Calculated properties

We ran rev-vdW-DF2 on trisilylamine adsorbed on Ru(0001), with a full layer of H in fcc hollows (coverage 0.99 per nm², intact) (remark: not checked against measurements) and found that its adsorption energy (negative if bound) is -0.52 eV.

When the decomposition of the AlO adsorbate to Al and O adatoms on molybdenum (111) is calculated with harmonic transition-state theory on r²SCAN+rVV10//rev-vdW-DF2 (remark: the same calculation in rev-vdW-DF2 missed its lab check on barriers; the barrier may be too low, as DFT didn't follow the whole path), the log10 of the forward rate constant in s⁻¹ (200 °C) is 3.5, the log10 of the forward rate constant in s⁻¹ (300 °C) is 5.2, the log10 of the forward rate constant in s⁻¹ (400 °C) is 6.4 and the log10 of the backward rate constant in s⁻¹ (300 °C, per site at unit coverages) is 5.3.

We ran r²SCAN ΔSCF on r²SCAN+rVV10 geometries on an N atom (bonded to 2 C and Al) of intact adsorbed Al(NMe2)3 on bare NiAl(110) (coverage 1.08 per nm²) (remark: not checked against measurements; the hole is probably overscreened in this small cell) and found that its core-level N 1s binding-energy shift (relative to N bonded to 2 C and Al in gaseous Al(NMe2)3, after adding the adsorbate-free surface's work function) is -1.05 eV and its final-state (screening) part of the N 1s shift (relative to N bonded to 2 C and Al in gaseous Al(NMe2)3, after adding the adsorbate-free surface's work function) is -1.59 eV.

We ran DD-RSH-CAM on a H substitutional on O in monoclinic HfO2 in P21/c (Wyckoff 4e, neighbour shell 3 × Hf + 1 × O, d_avg = 2.19 Å) (remark: this method missed its lab check) and found that its highest stable charge is 1 e and its lowest stable charge is -1 e.

We ran HSE on an As substitutional on Sc in monoclinic ordered Sc0.125Al0.875N in Cm (chemically ordered alloy) and found that its distance from the As atom to its nearest neighbour, N (charge 0) is 1.90 Å, its displacement of the As atom from the lattice site (charge 0) is 0.04 Å, its distance from the As atom to its nearest neighbour, N (charge -2) is 1.96 Å and its displacement of the As atom from the lattice site (charge -2) is 0.55 Å.

When the reaction CH3CHCH* → CH3CCH* + H* on Si-terminated IrSi(011) (axes b < a < c) is calculated with r²SCAN+rVV10//rev-vdW-DF2 (remark: the same calculation in rev-vdW-DF2 missed its lab check), the activation barrier from the adsorbed reactant is 0.89 eV.

We ran detailed balance with unit sticking on r²SCAN+rVV10//rev-vdW-DF2 on the SiCl3N(CH3)2 adsorbate on the Si termination of hexagonal MoSi2(10-11) (remark: the same calculation in rev-vdW-DF2 missed its lab check on binding energies) and found that its log10 of the desorption rate constant in s⁻¹ (200 °C) is 10.9, its log10 of the desorption rate constant in s⁻¹ (300 °C) is 11.9 and its log10 of the desorption rate constant in s⁻¹ (400 °C) is 12.7.

We ran r²SCAN on a Ga atom (neighbours O at 1.83, 1.83, 1.86 and 1.89 Å; nearest metal Zn at 2.92 Å; 4.07 Å from the defect) at interstitial H (charge 0; as H on metal; nearest metals Zn at 1.8 Å, Zn at 2.7 Å, Ga at 3.0 Å, Ga at 3.3 Å and Ga at 3.3 Å) in amorphous form of InGaZnO4 (remark: a learned potential made the glass; this form is never the stable one in HSE06) and found that its net s spin on the atom (in its PAW sphere) is 0.000 electrons, its net p spin on the atom (in its PAW sphere) is 0.003 electrons and its net d spin on the atom (in its PAW sphere) is 0.003 electrons.

When the gas-phase reaction Fe(nacnac)3 → Fe(nacnac)2 + nacnac (nacnac: N,N'-dimethyl-2,4-pentanediiminato) is calculated with a collision-limit estimate on ωB97M(2)//PBE0-D3(BJ) (remark: not checked against measurements; the functionals disagree widely; far from the other functionals; a ground state's spin is unsure), the log10 of an upper bound on the high-pressure rate constant in s⁻¹ (200 °C) is -1.4, the log10 of an upper bound on the high-pressure rate constant in s⁻¹ (300 °C) is 3.2 and the log10 of an upper bound on the high-pressure rate constant in s⁻¹ (400 °C) is 6.3.

We ran r²SCAN+rVV10 on one H atom on free-standing monolayer h-BN with a four-atom hole (one N and its three neighbours) whose 6 rim atoms are replaced by O (in its as-landed position) (remark: within the noise) and found that its harmonic wavenumber of the guest with the sheet held still (highest mode) is 146 cm-1, its harmonic wavenumber of the guest with the sheet held still (2nd highest mode) is 81 cm-1 and its harmonic wavenumber of the guest with the sheet held still (3rd highest mode, negative if imaginary) is -107 cm-1.

We ran HSE06-D3//r²SCAN+rVV10 on SiH3(NiPr2) on Si(100)-(2×1) with each dimer atom capped by a single F (coverage 0.85 per nm², reacted: split into SiC6H16NF (with F from the surface, unbound) and H (on Si), 1 Si-H bond opened) (remark: not checked against measurements; other products may be lower) and found that its reactive adsorption energy from the gas (negative if exothermic) is -1.28 eV.

We ran HSE06 ΔSCF on r²SCAN+rVV10 geometries on a surface O atom (bonded to H and Si, and to Al of the adsorbate; level with the adsorbate-free surface's top heavy atom) beside the adsorbed product of the step O-AlMe(OiPr)* + H → O-Al(OiPr)* + CH4 (earlier: AlMe2(OiPr) monomer binds at O-H and loses Me as CH4) on α-cristobalite SiO2(101) with 4.9 single silanols per nm² (coverage 0.61 per nm²) (remark: its lab check passed, but had no case like this; the product may have lower forms) and found that its core-level O 1s binding energy (from the vacuum level of the adsorbate-free surface, calibrated to one measured line) is 539.85 eV and its core-level O 1s binding-energy shift (relative to the substrate's own line) is 1.90 eV.

We ran r²SCAN on PBEsol geometries on site-exchange disorder in tetragonal Al2 Cu1 in I4/mcm (long-range order parameter S = 0.89, with 1 fully ordered and 0 fully disordered) and found that its rough share of the projected density of states at the Fermi level (on Cu) is 55 % and its rough share of the projected density of states at the Fermi level (on Al) is 45 %.

When gaseous SiFBrI2⁻ (doublet, anion of: bromofluorodiiodosilane) is calculated with ωB97X-D3(BJ), the Hirshfeld spin population on the Br atom is 0.07 and the Hirshfeld spin population on each I atom is 0.27.

We ran ωB97M-V//ωB97X-D3(BJ) on H⁻ formation from gas-phase RuH2(PF3)2⁻ by neutral loss of RuH(PF3)2 (remark: not checked against measurements) and found that its dissociation energy at 0 K is 4.23 eV.

We ran ωB97M-V/SMD//B3LYP-D4 with 12 explicit outer waters on [Zn(C5H5N)(H2O)5]2+ in water (octahedral, singlet, ligand bound by 1 ring N; ligand, in any protonation state: pyridine) and found that its total intrinsic atomic orbital charge on the outer waters is 0.43 e.